{"formula": "MnCl2(10-14) facet", "case": "reaction Mn* + Cl* + H2(g) → MnH* + HCl(g) at a top Mn atom (originally bonded to 5 Cl), 1.58 nm² surface cell", "xc": "rev-vdW-DF2//r2SCAN+rVV10", "remark": "not checked against measurements", "energy of reaction for ligand uptake [eV]": 1.90}
{"formula": "Mo", "sg": "Im-3m", "case": "C-Cl pair (interstitial C and Cl on Mo's site), 108-site supercell, 2.39 Å apart, sharing no host neighbours, C beside 5 Mo", "xc": "PBEsol on rescaled r2SCAN geometries", "remark": "not checked against measurements; the interaction reaches far, so further shells and periodic images may matter", "E_b (positive if bound) [eV]": 0.855}
{"formula": "a-InGaZnO (In:Ga:Zn = 2:3:1)", "case": "O atom (of a hydroxyl; neighbours Ga at 1.88 Å (which has 5 O), In at 2.21 Å (6 O); H at 0.971 Å; 0.97 Å from the defect) at interstitial H (charge +1; as a hydroxyl; nearest metals Ga at 2.4 Å, In at 2.4 Å, Zn at 2.5 Å, Ga at 2.6 Å and Ga at 2.9 Å), 1 eV smearing, energy calibration from the experimental ZnO peak position", "xc": "LAK with a full core hole on r2SCAN geometries", "remark": "not checked against measurements; a learned potential made the glass", "absolute height of the 1st of 3 peaks in the oxygen K-edge absorption spectrum [Mb]": 1.40, "O K-edge XANES peak height (absolute cross section, 2nd of 3 peaks) [Mb]": 0.92, "O K-edge absorption cross section at the 3rd of 3 peaks [Mb]": 0.56}
{"formula": "amorphous In-Zn-O with In:Zn = 2:1", "case": "In atom (bonded to 6 O; 3.75 Å from the defect) at an O vacancy holding one H (charge -1; as H on metal; the missing O was bonded to 3 In; nearest metals In at 1.7 Å, In at 2.3 Å, In at 2.5 Å, In at 3.0 Å and In at 3.0 Å)", "xc": "r2SCAN", "remark": "not checked against measurements; a learned potential made the glass; the structure isn't a minimum in HSE06; it may ionize in a larger cell; metals trap two of the electrons, and in HSE06 such forms are almost never as stable as charge +1; without the cell's charged background, about 0.2 eV higher per unit of positive charge; with the core hole its sign may differ", "In 1s BE shift (initial state only) vs. mean In BE of the defect-free film [eV]": -0.41, "initial-state In 1s core-level binding energy shift relative to the same atom in the defect-free structure [eV]": -0.19}
{"formula": "diamond(100)-(2×1), with one H on each dimer atom", "case": "etch step Cl2(g) → 2 Cl (near the surface, with no covalent bond to it), with none of the surface's bonds parted (the first reaction of Cl2 near the C-C dimer bond of (*C)2(*CH)CH), 1.01 nm² cell", "xc": "HSE06-D3(BJ)//r2SCAN+rVV10", "remark": "not checked against measurements; its electronic state is in doubt", "E(product) − E(separated reactants) [eV]": 1.42}
{"formula": "Mo3Si", "sg": "Pm-3n, #223", "case": "vanadium at the Si position, Δμ_i ≤ 0 and vacancy E_f ≥ 0 as the only bounds on the rich limits, no limits from other compounds", "xc": "RPBE on r2SCAN geometries", "remark": "not checked against measurements", "V impurity formation energy in the Mo-rich limit, referenced to bulk V [eV]": 0.17, "V impurity formation energy in the Si-rich limit, referenced to bulk V [eV]": 1.39}
{"formula": "single palladium adatom at a close-packed step of Cu(100)", "xc": "RPBE", "remark": "the same calculation in r2SCAN+rVV10 missed its lab check on metal adatoms", "ΔE_ads at the bottom of the step, from the free atom (negative for exothermic adsorption) [eV]": -3.207}
{"formula": "S-site-doped 2H-WS2 (P63/mmc) with an atomic ratio F/(S + F) of 1% (3.7×10²⁰ cm⁻³)", "case": "bulk, supercell with neutral dopants, fixed undoped r2SCAN+rVV10 lattice, Wyckoff site symmetry m, spin-orbit coupling omitted", "xc": "LAK on r2SCAN+rVV10 geometries", "remark": "not checked against measurements; another form is close in energy, and other methods may prefer it; other states lie between the host-like edges", "calculated change in the gap between the host-like VBM and CBM on doping [eV]": -0.015}
{"formula": "near-interface V_O–H defect in the a-SiO2/β-Ga2O3(-201) stack", "case": "at a depth of 1.0 Å inside the β-Ga2O3, measured from interface 1", "xc": "HSE06", "remark": "one site in one model; not checked against measurements", "E_bind of H (isolated-atom reference, positive = stable against loss of the atom), same charge 0 with and without the atom [eV]": 1.63}
{"formula": "t-phase ZrO2 (space group P42/nmc) with 6.25 cation% Al and 6.25 cation% Ta", "case": "in-plane lattice fixed to the polar phase's (001) plane at +2% biaxial strain, most stable orientation of this phase, one Zr28Al2Ta2O64 special quasirandom structure", "xc": "LDA", "remark": "the same calculation in r2SCAN+rVV10 missed its lab check; the tetragonal cell is distorted, and is tetragonal only on average", "total energy minus that of the monoclinic film [meV per formula unit]": 69.0}
{"formula": "reaction Cu(P(CH3)3)(acac)* → Cu(P(CH3)3)* + acac* on Al-terminated θ-CuAl2(001) precovered with 1.6 acac per nm²", "case": "1.83 nm² cell, acac: acetylacetonate", "xc": "harmonic transition-state theory on r2SCAN+rVV10//rev-vdW-DF2", "remark": "the same calculation in rev-vdW-DF2 missed its lab check on clean surfaces' barriers; the surface itself rearranges; an adsorbed state may be short-lived; it may split as it lands; the layer rearranges into a higher form than its reference, and a lower one may exist; only an estimate, as no saddle converged; may be too fast, as any rise to the separated fragments isn't counted", "log₁₀ of the forward rate constant k_f (s⁻¹) at 200 °C": 9.7, "log₁₀ of the forward rate constant k_f (s⁻¹) at 300 °C": 10.2, "log₁₀ of the forward rate constant k_f (s⁻¹) at 400 °C": 10.5}
{"formula": "Ta(NH2)(HI)I4* decomposition to Ta(NH2)I4* and HI* over the N-terminated (10-11) facet of epsilon-TaN", "xc": "RPBE//rev-vdW-DF2", "remark": "this method puts whole depositions too far uphill", "ΔE_rxn (species adsorbed separately) [eV]": -2.91}
{"formula": "O vacancy with 2 H atoms added near the interface between HfO2 and Ge(001)", "case": "0.4 Å inside the amorphous HfO2 layer from interface 1, the top (001) Ge face", "xc": "HSE06", "remark": "one site in one model; the passivant doesn't stay bonded at the defect; this method missed its lab check", "isotropic hyperfine coupling constant A_iso of the 73Ge nucleus with the most spin density, charge state +3 [MHz]": -117.4}
{"formula": "wurtzite GaN", "sg": "P63mc", "case": "As on N's site next to Li on Ga's site, charge +1, spin 1/2, about C1 symmetry, nucleus: Ga with 4 N at 1.90 to 1.97 Å, 3.22 Å from the atom with the most spin", "xc": "PBEsol on HSE06 geometries", "remark": "a lower, rearranged state exists", "nuclear quadrupole coupling constant (NQCC) of gallium-69 [MHz]": -13.8, "net unpaired spin inside the atomic Voronoi polyhedron [electrons]": -0.001}
{"formula": "an extra Ni atom in amorphous MgAl2O4", "case": "mean over cells' lowest sites", "xc": "r2SCAN+rVV10 on r2SCAN geometries", "remark": "not checked against measurements; a learned potential made the glass", "double donor level (+2/+1) above E_v [eV]": 1.74, "donor level (+1/0) above E_v [eV]": 2.98, "acceptor ionization energy (0/-1) [eV]": 3.97}
{"formula": "gas-phase ligand-exchange reaction Ir(CH3)3F3 + Al(CH3)3 → Ir(CH3)4F2 + Al(CH3)2F", "xc": "ωB97M-V//ωB97X-D3(BJ)", "remark": "not checked against measurements; part of the path wasn't followed, so the barrier may be higher; strong spin-orbit coupling is left out", "transition-state enthalpy at 298 K (relative to the separated reactants, doublet path) [kJ/mol]": -75.8}